Simulation summary

According to r2SCAN, an O atom (bonded to 2 In and 1 Ga; 3.55 Å from the defect) at interstitial H (charge -1; as a hydroxyl; nearest metals Zn at 2.6 Å, In at 2.7 Å, In at 2.7 Å, Ga at 3.0 Å and Ga at 3.3 Å) in amorphous InGaZnO4 of low density (5.24 g/cm³) (remark: not checked against measurements; a learned potential made the glass; metals trap two of the electrons, and in HSE06 such forms are almost never as stable as charge +1; includes a lasting rearrangement of the glass; without the cell's charged background, about 0.2 eV higher per unit of positive charge; with the core hole its sign may differ) has an O 1s binding energy shift without final-state effects, relative to the O average in the defect-free film of 0.14 eV and a ΔE_B(O 1s, initial state) with respect to the same site in the defect-free cell of -0.13 eV.